First-principles data

underdense amorphous InGaZnO<sub>4</sub> of density 5.24 g/cm³, O atom (bonded to 2 In and 2 Zn; 2.57 Å from the defect) at an O vacancy holding one H (charge -1; as H on metal; the missing O was bonded to 2 In and 1 Zn; nearest metals In at 1.5 Å, In at 1.8 Å, Zn at 2.1 Å, Ga at 3.3 Å and Zn at 3.5 Å) | r²SCAN (remark: not checked against measurements; a learned potential made the glass; it may ionize in a larger cell; metals trap two of the electrons, and in HSE06 such forms are almost never as stable as charge +1; without the cell's charged background, about 0.2 eV higher per unit of positive charge; with the core hole its sign may differ) | O 1s binding energy shift without final-state effects, relative to the O average in the defect-free film -0.07 eV | O 1s binding energy shift without final-state effects, relative to the same atom in the absence of the defect 0.24 eV